Simulation summary

intermetallic MgPdGa (10-10) surface [P-62m], 21.3 Å thick; r²SCAN+SOC (remark: doubtful: it includes the strain energy of another functional's geometry); surface energy 1.12 J m⁻²
RuIrCuAl [P4mm], (110) surface, 8.1 Å film; r2SCAN; surface energy 2.18 J m⁻²
magnesium hafnium carbide MgHf2C [R3m], (11-20) slab, 8.1 Å thick; PBEsol; surface energy 2.12 J m⁻²
Y2NiGe6 [Amm2], (010) surface, 7.9 Å film; r2SCAN; surface energy 1.06 J m⁻²